First-principles data

Compound	Functional	Remark	d(Si–Cl) at the transition state for the bond being cleaved [Å]	ν_imag of the transition state (magnitude, slab frozen) [1/cm]	q_Bader(ads) at the TS [e]	Zero-point energy correction to the forward activation energy [eV]
loss of one Cl atom from adsorbed SiCl4 to the Co/Si-terminated CoSi(100) surface, leaving SiCl3* and Cl*	rev-vdW-DF2	-	2.10	121	-0.33	-0.04
surface reaction SiClCH2CHCH2* → SiCH2CHCH2* + Cl* on the Si-terminated PtSi(011) surface (axes b < a < c)	rev-vdW-DF2	the barrier may be far too high, as the path may not begin at the reactant's lowest pose	2.39	64	-0.95	-0.03
dissociation of adsorbed SiCl3N(CH3)2 into SiCl2N(CH3)2* and Cl* on Si-terminated C54 TiSi2(111)	rev-vdW-DF2	-	2.37	63	-0.34	-0.06